First-principles data

[r2SCAN] Na6CdO4 (P42/nmc): E above hull = 0.0 meV atom⁻¹, cohesive energy of the solid = 3.09 eV/atom, calculated density = 3.31 g/cm³